Q: What does GGA-PBEsol give for trigonal RbNaCdF6 in No. 149?
A: The incompressibility is 20 GPa.

Task: estimate the r²SCAN result for AgLuZn in P-62m.
Answer: incompressibility 87 GPa

Q: What does r²SCAN give for monoclinic BeInAlTe2Se2 in No. 5?
A: The incompressibility is 41 GPa.

Task: estimate the GGA-PBEsol result for hexagonal La2Ag2SbP in No. 187.
Answer: incompressibility 80 GPa

Task: estimate the GGA-PBEsol result for tetragonal YCuMg5 in No. 123.
Answer: incompressibility 45 GPa

Task: estimate the GGA-PBEsol result for cubic V6RhSi in No. 200.
Answer: incompressibility 222 GPa

Task: estimate the PET-MAD-S 1.6 (machine-learned potential) result for Rb2CdF4 in I4/mmm.
Answer: incompressibility 44 GPa

Q: What does GGA-PBEsol give for tetragonal YNiGa2Al4 in No. 123?
A: The incompressibility is 100 GPa.